Computed values

At the DFT-HSE06 level, a C-for-O substitution next to a Sr-for-Hf substitution in m-HfO$_{2}$ (lowest-energy configuration for each charge state) (remark: the pair may not be bound; the supercell may bias an open shell's anisotropy; its two charges lie on unlike sites or axes; not checked against measurements) shows a transition level above the valence band top at a hydrostatic volume change of -1.5% (-2/-3) of 4.067 eV, a transition level above the valence band top at a hydrostatic volume change of +1.5% (-2/-3) of 3.917 eV, a transition level above the valence band top at -2% biaxial strain in the (001) plane (-2/-3) of 4.270 eV, a transition level above the valence band top at -1% strain under uniaxial stress along [100] (-2/-3) of 4.100 eV and a transition level above the valence band top at +1% strain under uniaxial stress along [100] (-2/-3) of 3.853 eV.

According to DFT-HSE06, Sr on La's site in rhombohedral LaAlO3 (R-3c) (in its lowest form at each charge) (remark: rough, as the host's stress is far from linear; the supercell may bias an open shell's anisotropy; not checked against measurements) has a transition level above the valence band top at a hydrostatic volume change of -1.5% (+1/0) of 0.087 eV, a transition level above the valence band top at a hydrostatic volume change of +1.5% (+1/0) of 0.115 eV, a transition level above the valence band top at +2% biaxial strain in the (001) plane (+1/0) of 0.120 eV, a transition level above the valence band top at -1% strain under uniaxial stress along [100] in the most favourable orientation (+1/0) of 0.051 eV and a transition level above the valence band top at +1% strain under uniaxial stress along [100] in the most favourable orientation (+1/0) of 0.064 eV.

At the DFT-HSE06 level, a Ge-for-Al substitution next to a Zr-for-Al substitution in sapphire (Al$_{2}$O$_{3}$) (lowest-energy configuration for each charge state) (remark: the supercell may bias an open shell's anisotropy; not checked against measurements) shows a transition level above the valence band top at a hydrostatic volume change of -1.5% (0/-1) of 6.835 eV, a transition level above the valence band top at a hydrostatic volume change of +1.5% (0/-1) of 6.651 eV, a transition level above the valence band top at -2% biaxial strain in the (001) plane (0/-1) of 7.166 eV, a transition level above the valence band top at +2% biaxial strain in the (001) plane (0/-1) of 6.121 eV, a transition level above the valence band top at -1% strain under uniaxial stress along [100] (0/-1) of 6.811 eV and a transition level above the valence band top at +1% strain under uniaxial stress along [100] (0/-1) of 6.628 eV.

At the DFT-HSE06 level, Sb at a substitutional site next to Zn at a substitutional site in diamond cubic Si (Fd$\bar{3}$m, no. 227) (lowest-energy configuration for each charge state) shows a transition level above the valence band top at a hydrostatic volume change of -1.5% (0/-1) of 0.306 eV, a transition level above the valence band top at a hydrostatic volume change of +1.5% (0/-1) of 0.319 eV, a transition level above the valence band top at -2% biaxial strain in the (001) plane in the most favourable orientation (0/-1) of 0.287 eV, a transition level above the valence band top at +2% biaxial strain in the (001) plane in the most favourable orientation (0/-1) of 0.217 eV, a transition level above the valence band top at -1% strain under uniaxial stress along [110] in the most favourable orientation (0/-1) of 0.283 eV and a transition level above the valence band top at +1% strain under uniaxial stress along [110] in the most favourable orientation (0/-1) of 0.303 eV.

At the DFT-HSE06 level, a Be-for-Ga substitution next to a Fe-for-Ga substitution in β-Ga$_{2}$O$_{3}$ (C2/m, no. 12) (lowest-energy configuration for each charge state) (remark: the supercell may bias an open shell's anisotropy; not checked against measurements) shows a transition level above the valence band top at a hydrostatic volume change of -1.5% (+1/0) of 0.872 eV, a transition level above the valence band top at a hydrostatic volume change of +1.5% (+1/0) of 0.795 eV, a transition level above the valence band top at -2% biaxial strain in the (001) plane (+1/0) of 0.945 eV, a transition level above the valence band top at +2% biaxial strain in the (001) plane (+1/0) of 0.632 eV, a transition level above the valence band top at -1% strain under uniaxial stress along [100] (+1/0) of 0.869 eV and a transition level above the valence band top at +1% strain under uniaxial stress along [100] (+1/0) of 0.790 eV.

At the DFT-HSE06 level, a C-for-O substitution next to the K interstitial in alpha-quartz O$_{2}$Si (P3$_{2}$21, no. 154) (lowest-energy configuration for each charge state) (remark: the supercell may bias an open shell's anisotropy; not checked against measurements) shows a transition level above the valence band top at a hydrostatic volume change of -1.5% (0/-1) of 4.176 eV, a transition level above the valence band top at a hydrostatic volume change of +1.5% (0/-1) of 4.169 eV, a transition level above the valence band top at -2% biaxial strain in the (001) plane (0/-1) of 4.176 eV, a transition level above the valence band top at +2% biaxial strain in the (001) plane (0/-1) of 4.155 eV, a transition level above the valence band top at -1% strain under uniaxial stress along [100] in the most favourable orientation (0/-1) of 4.173 eV and a transition level above the valence band top at +1% strain under uniaxial stress along [100] in the most favourable orientation (0/-1) of 4.161 eV.

At the DFT-HSE06 level, a Zn-for-Ga substitution next to an As vacancy in zinc blende AsGa (lowest-energy configuration for each charge state) shows a transition level above the valence band top at a hydrostatic volume change of -1.5% (+2/0) of 0.238 eV, a transition level above the valence band top at a hydrostatic volume change of +1.5% (+2/0) of 0.443 eV, a transition level above the valence band top at -2% biaxial strain in the (001) plane in the most favourable orientation (+2/0) of 0.043 eV, a transition level above the valence band top at +2% biaxial strain in the (001) plane in the most favourable orientation (+2/0) of 0.331 eV, a transition level above the valence band top at -1% strain under uniaxial stress along [110] in the most favourable orientation (+2/0) of 0.212 eV and a transition level above the valence band top at +1% strain under uniaxial stress along [110] in the most favourable orientation (+2/0) of 0.342 eV.

At the DFT-HSE06 level, a Co-for-Sn substitution in cassiterite (O$_{2}$Sn) (lowest-energy configuration for each charge state) (remark: the supercell may bias an open shell's anisotropy; not checked against measurements) shows a transition level above the valence band top at a hydrostatic volume change of -1.5% (0/-1) of 1.244 eV, a transition level above the valence band top at a hydrostatic volume change of +1.5% (0/-1) of 0.983 eV, a transition level above the valence band top at -2% biaxial strain in the (001) plane (0/-1) of 1.330 eV, a transition level above the valence band top at +2% biaxial strain in the (001) plane (0/-1) of 0.924 eV, a transition level above the valence band top at -1% strain under uniaxial stress along [100] (0/-1) of 1.134 eV and a transition level above the valence band top at +1% strain under uniaxial stress along [100] (0/-1) of 1.091 eV.